* zinc-blende SiC: DFT-PBEsol energy relative to the R3m structure 0.22 meV/atom